Computed values

We ran PBEsol on HSE06 geometries on substitutional B on the C site in beta-silicon carbide (3C polytype, charge +1, spin 1, about C3v symmetry, nucleus: C with 4 Si at 1.88 to 1.90 Å, 3.09 Å from the atom with the most spin, mean of 6 alike) (remark: the ground state is unsure) and found that its isotropic ¹³C hyperfine coupling a is 4.07 MHz, its axial ¹³C hyperfine coupling b (A∥ = a + 2b) is 3.26 MHz and its net spin on the atom (in its Voronoi cell) is 0.072 electrons.
When substitutional Cu in cubic diamond (carbon) (charge +1, spin 1, about C3v symmetry, nucleus: C with 4 C at 1.52 to 1.55 Å, 3.92 Å from the atom with the most spin, mean of 6 alike) is calculated with HSE06, the isotropic ¹³C hyperfine coupling a is 12.9 MHz, the axial ¹³C hyperfine coupling b (A∥ = a + 2b) is 2.47 MHz, the net spin on the atom (in its Voronoi cell) is 0.035 electrons, the net s spin on the atom (in its PAW sphere) is 0.004 electrons and the net p spin on the atom (in its PAW sphere) is 0.023 electrons.